Calculated properties

Crystal & Symmetry & Case & Functional & Density of states within about 0.4 eV of the Fermi energy [states/eV per atom] \\
\hline
Ti$_4$CN & Cmmm, orthorhombic & neutral carbon vacancy, 24-atom cell & r²SCAN & 0.569 \\
AlB2-type TaB$_2$ & - & tungsten at the tantalum position, 1 in 8 & PBEsol & 0.309 \\